Calculated properties

Q: What does r2SCAN+rVV10 give for an S atom (bonded to H and C, and to Al of the surface) of intact adsorbed HexSH on a-Al2O3 with OH coverage of 7.2 nm⁻² (coverage = 0.45/nm2) (remark: one small patch, and a learned potential made the glass; the surface is metastable, as it has a lower form)?
A: The bond length d(S-H) is 1.35 Å, the bond length d(S-C) is 1.82 Å, the bond length between adsorbate S and surface Al is 2.57 Å and the perpendicular height above the outermost heavy atom of the adsorbate-free substrate is 0.4 Å.

Q: What does PW6B95-D3(BJ)//ωB97X-D3(BJ) give for the vapor-phase conversion of IrCl(CO)3 into Ir(SiH2Cl)Cl2(CO)3 via SiH2Cl2 oxidative addition (remark: the same calculation in ωB97M-V missed its lab check on transition metals' reaction enthalpies)?
A: The heat of reaction ΔH at 298 K is 25.9 kJ/mol.